Within r2SCAN + T-matrix and Boltzmann transport, In-site Sr in rhombohedral ZnInGaO4 (IGZO) in R3m, No. 160 (ordered host, 1×10²⁰ defects per cm³ in charge state -1, excluding free-carrier scattering) (remark: this method missed its lab check on dopants that give free carriers; the real, disordered material conducts heat much less well) is found to have a ⟨τ_ph-def⁻¹⟩ at 0.5 THz (mass difference only) of 0.00089 ns⁻¹, a ⟨τ_ph-def⁻¹⟩ at 1 THz (mass difference only) of 0.014 ns⁻¹, a ⟨τ_ph-def⁻¹⟩ at 1.5 THz (mass difference only) of 0.076 ns⁻¹, a ⟨τ_ph-def⁻¹⟩ at 2 THz (mass difference only) of 0.20 ns⁻¹, a ⟨τ_ph-def⁻¹⟩ at 3 THz (mass difference only) of 12 ns⁻¹ and a ⟨τ_ph-def⁻¹⟩ at 4 THz (mass difference only) of 5.1 ns⁻¹.